{"compound": "a-InGaZnO4 (cooling rate 270 K/ps)", "system": "O atom (bonded to 1 In, 1 Ga and 2 Zn; to 2 In and 2 Zn without the defect; 3.78 Å from the defect) at an O vacancy holding one H (charge -1; as H on metal; the missing O was bonded to 1 In, 1 Ga and 2 Zn; nearest metals Zn at 1.7 Å, Zn at 1.8 Å, Ga at 1.8 Å, In at 2.6 Å and Zn at 3.3 Å)", "method": "HSE06 on r2SCAN geometries", "remark": "such values missed their lab check; a learned potential made the glass; it may ionize in a larger cell; metals trap two of the electrons, and in HSE06 such forms are almost never as stable as charge +1", "quadrupole coupling C_Q of ¹⁷O [MHz]": 2.45}